rev-vdW-DF2//r2SCAN+rVV10 predicts that the etch step (*Ge)(*GeH)2GeH + HCl(g) → (*Ge)(*GeH)2GeCl + H2(g) (HCl replacing H) on hydrogen-terminated germanium (110) with one Ge-H bond per top-layer atom (in-plane cell area of 1.36 nm²) (remark: r2SCAN+rVV10 missed its lab check on barriers) has an activation barrier (from the adsorbed state) of 1.18 eV and a transition-state energy (relative to the separated reactants) of 1.02 eV.

r2SCAN+rVV10 gives the ligand transfer F* + SiCl3(CH3) → Cl* + SiFCl2(CH3), which hands Cl to a top Hf atom (originally bonded to 5 F and 3 O) on fluorinated monoclinic HfO2(-111), with 18.3 F per nm² (1.31 nm² cell) (remark: this method missed its lab check on barriers; the starting site has a lower form; the surface is metastable, as it has a lower form) an activation barrier (from the adsorbed state) of 1.04 eV, a transition-state energy (relative to the separated reactants) of 0.55 eV and a reverse barrier (from the adsorbed products) of 0.82 eV.

HSE06-D3(BJ)//r2SCAN+rVV10 gives the etch step (*O)2Si(OH)2 + H2O(g) + NH3(g) → (*O)Si(OH)3 + *OH + NH3(g) (H2O breaking the Si-O back bond, with NH3 as the proton's relay; once the site has reacted with 1 H2O) on α-cristobalite SiO2(101) surface with 4.9 single silanols/nm² (in-plane cell area of 1.63 nm²) (remark: r2SCAN+rVV10 missed its lab check on barriers; a higher saddle may lie on the way; the saddle covers only a later part of the step) an activation barrier (from the adsorbed state) of 1.02 eV and a transition-state energy (relative to the separated reactants) of -0.31 eV.

HSE06-D3(BJ)//r2SCAN+rVV10 predicts that the reaction Si-H* + aniline → Si-NHPh* + H2 on silicon (100)-(2×1) surface in which every dimer carries one OH group and one hydrogen atom (OH always on the same side of the row) (supercell area of 1.18 nm²) (remark: r2SCAN+rVV10 missed its lab check on barriers) has an activation barrier (from the adsorbed state) of 1.85 eV and a transition-state energy (relative to the separated reactants) of 1.01 eV.

HSE06-D3(BJ)//r2SCAN+rVV10 predicts that the reaction Ru(PhEt)(Et-chd) → Ru(PhEt)* + Et-chd (Ru(PhEt)(Et-chd) = (1-ethyl-1,4-cyclohexadiene)(ethylbenzene)ruthenium) on Cu2O(100) with 5.6×10¹⁴ cm⁻² bridging OH (copper native oxide model) (supercell area of 1.43 nm²) (remark: r2SCAN+rVV10 missed its lab check on barriers; a higher saddle may lie on the way; a lower path may exist; crowded by its periodic images) has an activation barrier (from the adsorbed state) of 2.52 eV.

HSE06-D3(BJ)//r2SCAN+rVV10 gives the etch step (*Ge)(*GeH)(*Si)SiH + HF(g) → (*Ge)(*Si)SiHF + *GeH2 (HF breaking the Si-Ge dimer bond) on 2×1-reconstructed Si0.5Ge0.5(100) surface, one H per dimer atom (Si site with initial d(Si–H) = 1.49 Å, d(Si–Si) = 2.36 Å, d(Si–Ge) = 2.40, 2.45 Å, 1.22 nm² supercell) (remark: r2SCAN+rVV10 missed its lab check on barriers; one random arrangement of the alloy) an activation barrier (from the adsorbed state) of 1.55 eV, a transition-state energy (relative to the separated reactants) of 1.35 eV, a reverse barrier of 2.38 eV and an overall barrier (largest rise from any state to a later one) of 1.55 eV.

optB88-vdW//r2SCAN+rVV10 predicts that the reaction WCl5 → WCl4* + Cl* on bare TiN(100) surface (supercell area of 1.16 nm²) (remark: r2SCAN+rVV10 missed its lab check on barriers) has an activation barrier (from the adsorbed state) of 0.87 eV and a transition-state energy (relative to the separated reactants) of -4.47 eV.

RPBE//r2SCAN+rVV10 predicts that the reaction C2H2(g) → C2H2* (addition to dangling bonds; one C atom bonds to each site) at two neighbouring top atoms (bare C and bare C) on otherwise H-covered diamond(111) (0.88 nm² cell) (remark: r2SCAN+rVV10 missed its lab check on barriers; a spin crossing wasn't calculated; its electronic state is in doubt) has an activation barrier (from the adsorbed state) of 0.14 eV, a reverse barrier of 3.88 eV and an overall barrier (largest rise from any state to a later one) of 0.32 eV.